* La4Sb3Bi (I4/mmm): r2SCAN meta-GGA E_f -1.48 eV per atom
* Ru2NiPt (P4mm): rVV10 (remark: doubtful) average DOS within approximately ±0.4 eV of the Fermi level 1.174 states/eV per atom